{"compound": "pristine RuAl(110)", "system": "W atom (bonded to 5 Cl, and to Al of the surface) of intact adsorbed WCl5, surface coverage 1.00 nm⁻²", "method": "r2SCAN ΔSCF on r2SCAN+rVV10 geometries", "remark": "its lab check passed, but had no case like this; its calibration, in a metal, may not carry over; at best metastable, as a reacted form is lower; about the mean of a spin-split line; may include a change of magnetic state; less sure for a transition metal in a compound", "core-level W 4f7/2 binding energy (from the Fermi level, calibrated to one measured line) [eV]": 32.31}